Computed values

Calculations on a surface O atom (bonded to 3 Hf, and to C of the adsorbate; 1.0 Å below the adsorbate-free surface's top heavy atom) beside intact adsorbed COS on hydroxylated monoclinic HfO2(-111), with 2.3 terminal OH and 2.3 bridging OH per nm² (coverage 0.76 per nm²) with r²SCAN+rVV10 (remark: at best metastable, as a reacted form is lower) yield a smallest bond length d(O–Hf) of 2.16 Å, a distance from O to its farthest bonded Hf neighbor of 2.39 Å and a surface–adsorbate O–C bond length of 1.37 Å.